Calculated properties

Formula	Symmetry	Case	Theory	Remark	Result	experiment
Cu15Zn20FeS36	P3m1, trigonal	-	r²SCAN	-	magnetic moment 0.05 μB/atom	-
Cu13Mg3Co7Pt3O26	R3	temperature: 300, grain: 50	Boltzmann equation in PET-MAD, on a structure that the potential relaxed and DFT didn't	-	share of the heat-carrying phonons' scattering that is by four-phonon collisions at 300 K by the Boltzmann equation in a learned potential 12.1 %; free path beyond which half of the heat is carried at 300 K by the Boltzmann equation in a learned potential 324.0 nm; lattice thermal conductivity along a at 300 K by the Boltzmann equation in a learned potential 19.93 W/(m K); lattice thermal conductivity along b at 300 K by the Boltzmann equation in a learned potential 19.93 W/(m K); lattice thermal conductivity along c at 300 K by the Boltzmann equation in a learned potential 27.52 W/(m K); mean lattice thermal conductivity in grains of 50 nm at 300 K by the Boltzmann equation in a learned potential 5.43 W/(m K)	-
nitrate of potash phase II	-	-	r²SCAN	-	magnetic moment 0.00 μB/atom	-
protactinium dicarbide	I4/mmm, tetragonal	-	r²SCAN	-	magnetic moment 0.00 μB/atom	-
Ti5Si3	I4/mcm	-	r²SCAN	-	formation energy -0.76 eV/atom	Ti5Si3 (P63/mcm): formation enthalpy -139 kcal/mol (298 K)
B1 beryllium monoxide	-	-	r²SCAN+U	-	calculated least direct gap 9.69 eV	BeO (wurtzite, P63mc): band gap 10.63 eV (77 K, direct)
dibismuth tetroxide(001) surface	C2/c, monoclinic	-	r²SCAN+rVV10	-	surface energy 1.01 J/m2	-
Rb2CdSiTe2Se2	Fmm2	-	r²SCANh	without LO-TO splitting	highest zone-center phonon 400 cm-1	-
LiMg4Cd2Ga(411) surface	I4/mcm, tetragonal	-	r²SCAN	-	work function 3.68 eV	-
Cu2Nb4O11	C2/c	-	r²SCAN+U	-	calculated least direct gap 1.72 eV	-
Sc2BiS	R-3m, rhombohedral	-	Ziman's formula (on r²SCAN's electron-phonon coupling, with PBEsol's spin-orbit correction)	-	rise of the phonon-limited resistivity with temperature at 300 K 0.367 % per K	-
MnSnGeO6	P-31c, trigonal	-	r²SCAN+U	-	free path beyond which half of the heat is carried at 300 K by the Boltzmann equation in r2SCAN+U 131.7 nm; share of the heat-carrying phonons' scattering that is by four-phonon collisions at 300 K by the Boltzmann equation in r2SCAN+U 2.0 %	-
LaRu2B2	Fddd	-	revTPSS	-	formation energy -0.46 eV/atom	-
K4PbGe3	P-43n, cubic	temperature: 300	Boltzmann equation in PET-MAD, on a structure that the potential relaxed and DFT didn't	-	share of the lattice thermal conductivity that is tunnelling between modes at 300 K by the Boltzmann equation in a learned potential 52.26 %; share of the heat-carrying phonons' scattering that is by four-phonon collisions at 300 K by the Boltzmann equation in a learned potential 18.5 %; free path beyond which half of the heat is carried at 300 K by the Boltzmann equation in a learned potential 16.3 nm; lattice thermal conductivity along a at 300 K by the Boltzmann equation in a learned potential 0.25 W/(m K); lattice thermal conductivity along b at 300 K by the Boltzmann equation in a learned potential 0.25 W/(m K); lattice thermal conductivity along c at 300 K by the Boltzmann equation in a learned potential 0.25 W/(m K)	-
Ca2MgTe3	P-3m1	-	r²SCAN+rVV10	-	calculated band gap 2.01 eV	-
TlIn3Te3	Pnnm, orthorhombic	-	HSE	-	calculated least direct gap 0.85 eV; calculated band gap with spin-orbit coupling 0.73 eV	-
Cs2NiTe2	Cmmm, orthorhombic	-	r²SCAN+rVV10	-	magnetic moment 0.00 μB/atom	-
InMo(BO3)2	R-3, rhombohedral	-	r²SCAN+U	-	shear modulus 80 GPa; Young's modulus 210 GPa	-
Cs7Cu7O12(O2)2	Cmcm	-	r²SCAN+U	-	calculated band gap 1.37 eV	-
CdZn3Sb8	P21	temperature: 300	Boltzmann equation in r²SCAN+rVV10	-	mean lattice thermal conductivity at 300 K by the Boltzmann equation in r2SCAN 4.32 W/(m K); lattice thermal conductivity in its worst direction at 300 K by the Boltzmann equation in r2SCAN 3.75 W/(m K); ratio of the best direction's lattice thermal conductivity to the worst's at 300 K by the Boltzmann equation in r2SCAN 1.23; mean width of the phonons, as a share of their frequency, at 300 K by the Boltzmann equation in r2SCAN 1.17 %; share of the lattice thermal conductivity that is tunnelling between modes at 300 K by the Boltzmann equation in r2SCAN 1.97 %	-
Hf3Be2Ge2	Immm	-	r²SCAN	-	volume 15.7 Å³/atom	-
Li3Pd2Be13	P-6m2, hexagonal	-	r²SCAN	-	bulk modulus 106 GPa	-
RhWO4	Cmmm, orthorhombic	-	r²SCAN+U with the gap of HSE06, with independent particles	-	film's extinction coefficient k at 365 nm 1.15; film's refractive index n at 365 nm 3.64	-
MoZn2(11-22) surface	P6_3/mmc, hexagonal	-	GGA-PBEsol	-	surface energy 2.08 J/m2	-